Calculated properties

Ga4Al2N5P (P3m1) / r2SCAN / density of states within about 0.4 eV of the Fermi level 0.037 states/eV per atom
Ni4Pd4PtFe3 (Pmm2), sheared by +1.5% between the [100] and [010] axes / AM05 / density of states within about 0.4 eV of the Fermi level 0.963 states/eV per atom / spin polarisation near the Fermi level -57.83 % / largest spin moment on one atom 3.278 μB
Al4Cu3Ag3La2 (Amm2), [010] axis strained uniaxially by -0.8% / PBE+D3(BJ) / density of states within about 0.4 eV of the Fermi level 0.433 states/eV per atom
ZrAl4C4 (P-3m1), sheared by +3% between the [11-20] and [0001] axes / r²SCAN+D3(BJ) / density of states within about 0.4 eV of the Fermi level 0.104 states/eV per atom
VMo3S8 (Pmm2) / PBEsol / density of states within about 0.4 eV of the Fermi level 0.240 states/eV per atom
Ag9InSbBi (P3m1) / PW91 / density of states within about 0.4 eV of the Fermi level 0.309 states/eV per atom
Sc2Pt3Si2 (Pbam) / r2SCAN / density of states within about 0.4 eV of the Fermi level 0.208 states/eV per atom
Ga2InBi3N6 (P3m1) / PBEsol / density of states within about 0.4 eV of the Fermi level 0.239 states/eV per atom
MoAs (P63/mmc) / LDA / density of states within about 0.4 eV of the Fermi level 0.541 states/eV per atom
Ti4HfS3Se7 (P3m1), biaxially strained by -2.4% in the (0001) plane / r²SCAN+D3(BJ) / density of states within about 0.4 eV of the Fermi level 0.203 states/eV per atom / energy relative to the unstrained cell 13.26 meV/atom / mean in-plane stress, positive in tension -3.913 GPa
V2Ta3Hf2C7 (R3m), biaxially strained by +2.4% in the (0001) plane / SCAN / density of states within about 0.4 eV of the Fermi level 0.321 states/eV per atom
Cu2GeSe3 (Cm) / PBEsol / density of states within about 0.4 eV of the Fermi level 0.400 states/eV per atom / energy relative to the Cc order 51.90 meV/atom